{"formula": "cubic Ba2 Fe1 La1 O6", "sg": "Fm-3m, No. 225", "xc": "PBEsol", "remark": "not the ground state", "Hill shear modulus [GPa]": 54.25, "isotropic Young's modulus in the Voigt–Reuss–Hill (VRH) scheme [GPa]": 143.9, "elastic tensor component C11 [GPa]": 260.6, "elastic tensor component C12 [GPa]": 76.29, "elastic tensor component C44 [GPa]": 37.49, "largest on-site spin moment [Bohr magnetons]": 2.321}
{"formula": "trigonal S3 Se1 Te2 Zr3", "sg": "P31m, No. 157", "xc": "rVV10", "Hill shear modulus [GPa]": 19.92, "isotropic Young's modulus in the Voigt–Reuss–Hill (VRH) scheme [GPa]": 49.63, "elastic tensor component C11 [GPa]": 97.18, "elastic tensor component C12 [GPa]": 22.54, "elastic tensor component C13 [GPa]": 11.31, "elastic tensor component C33 [GPa]": 39.32}
{"formula": "marcasite FeS2", "sg": "Pnnm", "case": "at 2 GPa", "xc": "PET-OMAD-S (machine-learned potential)", "Hill shear modulus [GPa]": 128.4, "isotropic Young's modulus in the Voigt–Reuss–Hill (VRH) scheme [GPa]": 307.8, "Voigt-Reuss-Hill Poisson ratio ν_VRH": 0.198, "vL (polycrystal) [km s⁻¹]": 8.125, "transverse elastic wave velocity in the polycrystal [km s⁻¹]": 4.984, "elastic Debye temperature θD [K]": 699.4, "measured": "FeS2 (phase not stated) at ambient pressure: Debye temperature = 645 K (22 to 57 K, calorimetric, mean value fitted over temperature range); FeS2 (pyrite, Pa-3) at ambient pressure: shear modulus = 125.7 GPa (single crystal, 298 K), Young's modulus = 286.8 GPa (298 K, average value), Poisson's ratio = 0.137, longitudinal speed of sound = 8000 m/s (average P-wave velocity of mineral), transverse speed of sound = 5.18 km/s"}
{"formula": "monoclinic Pt1 Ta5", "sg": "C2/m, No. 12", "xc": "EAM (force field)", "Hill shear modulus [GPa]": 61.51, "isotropic Young's modulus in the Voigt–Reuss–Hill (VRH) scheme [GPa]": 166.6, "Voigt-Reuss-Hill Poisson ratio ν_VRH": 0.354, "vL (polycrystal) [km s⁻¹]": 3.992, "transverse elastic wave velocity in the polycrystal [km s⁻¹]": 1.899, "elastic Debye temperature θD [K]": 243.3}
{"formula": "cubic Mn1 O6 S1 Sr2", "sg": "Fm-3m, No. 225", "xc": "PET-OMat-S (machine-learned potential)", "remark": "not the ground state", "Hill shear modulus [GPa]": 75.51, "isotropic Young's modulus in the Voigt–Reuss–Hill (VRH) scheme [GPa]": 192.3, "Voigt-Reuss-Hill Poisson ratio ν_VRH": 0.273, "vL (polycrystal) [km s⁻¹]": 6.854, "transverse elastic wave velocity in the polycrystal [km s⁻¹]": 3.828, "elastic Debye temperature θD [K]": 561.4}
{"formula": "Cs2CdCl3I", "sg": "I4mm", "xc": "LDA", "Hill shear modulus [GPa]": 6.91, "isotropic Young's modulus in the Voigt–Reuss–Hill (VRH) scheme [GPa]": 18.76, "elastic tensor component C11 [GPa]": 44.63, "elastic tensor component C12 [GPa]": 13.05, "elastic tensor component C13 [GPa]": 11.64}
{"formula": "tetragonal Al2 As2 B1 P1", "sg": "I-4m2, No. 119", "xc": "LDA", "Hill shear modulus [GPa]": 55.86, "isotropic Young's modulus in the Voigt–Reuss–Hill (VRH) scheme [GPa]": 140.5, "elastic tensor component C11 [GPa]": 178.6, "elastic tensor component C12 [GPa]": 33.87, "elastic tensor component C13 [GPa]": 68.12}
{"formula": "tetragonal zinc silicate (Zn2SiO4)", "sg": "I-42m, No. 121", "xc": "PET-OMat-S (machine-learned potential)", "Hill shear modulus [GPa]": 36.01, "isotropic Young's modulus in the Voigt–Reuss–Hill (VRH) scheme [GPa]": 96.47, "elastic tensor component C11 [GPa]": 132.9, "elastic tensor component C12 [GPa]": 79.69, "elastic tensor component C13 [GPa]": 88.09, "elastic tensor component C33 [GPa]": 123.2}